Calculated properties

Ti$_5$TaFe$_4$ (P4/mmm) / r2SCAN meta-GGA / absorption cross section per particle volume (C$_{abs}$/V) for a small sphere immersed in water, 400 to 700 nm 7.7 μm²/μm³ / absorption cross section per particle volume (C$_{abs}$/V) for a small sphere immersed in water, 700 to 1350 nm 3.3 μm²/μm³
BaMn(BO3)2 (R-3) / r2SCAN+U / average spin moment per Mn atom including induced moments 3 Bohr magnetons
NiPdP (P$\bar{6}$2m) / r2SCAN meta-GGA / imaginary part of the interband dielectric function at 3 eV 12 / imaginary part of the interband dielectric function at 5 eV 6.9
CrV3Sb2(PO4)6 (P1) / r2SCAN+U / energy above hull (E$_{hull}$) 54 meV atom⁻¹ / volumetric mass density 3.61 g/cm^3 / ΔH$_f$ (incl. SOC) -2.349 eV per atom
KCaCo2Cl8 (P-1) / r2SCAN+U+rVV10 shifted to the HSE06 gap / RI at 589 nm (vibration direction 20° from b) 1.39 / refractive index at 589 nm nearly normal to the ab plane 1.55 / RI at 589 nm (vibration direction 12° from a) 1.76
Sc2Ti3Ge4 (P21/c) / r2SCAN meta-GGA / volume per atom 17.3 A^3/atom
AlScSe₃ (No. 62) / r2SCAN+rVV10 / elastic modulus c$_{11}$ 49.0 GPa / elastic modulus c$_{12}$ 19.5 GPa / elastic modulus c$_{13}$ 29.6 GPa / elastic modulus c$_{22}$ 99.5 GPa / elastic modulus c$_{23}$ 13.1 GPa / elastic modulus c$_{33}$ 50.0 GPa
K$_3$Y$_2$ScO$_6$ (C2/m) / HSE06 hybrid DFT / calculated energy gap 5.50 eV
alpha-dicesium molybdate (Pnma) / r2SCAN meta-GGA / ∂E$_g$/∂p 20.1 meV/GPa / calculated band gap volume deformation potential -0.44 eV / calculated derivative of the smallest direct gap with respect to ln V -0.48 eV / bulk modulus (K) 21.7 GPa
Ag$_2$As$_3$Se$_6$ (C2/m) / r2SCAN meta-GGA / DOS(E$_F$) 0.36 per eV per atom
cesium tetrabromozincate (Pnma) / HSE06 hybrid DFT / calculated energy gap 5.16 eV
MnO3Cl (Cmc21) / r2SCAN+rVV10 / energy above hull (E$_{hull}$) 336 meV atom⁻¹ / atomization energy per atom 3.63 eV per atom / volumetric mass density 2.80 g/cm^3
ScZrNi$_{10}$ (Pmmm) / r2SCAN meta-GGA / volume per atom 12.5 A^3/atom
Rb2HfBr5F (I4mm) / r2SCAN+rVV10 / F 2p orbital occupancy per atom 5.5 / occupied F 2p band center relative to the valence band maximum -4.22 eV
BaPdSnBi (Cmcm) / r2SCAN+rVV10 / K$_0$ 57 GPa
BaSc$_2$(SeO$_3$)$_4$ (P$\bar{1}$) / r2SCAN meta-GGA / O 2p orbital occupancy per atom 4.9 / occupied O 2p band center relative to the valence band maximum -2.54 eV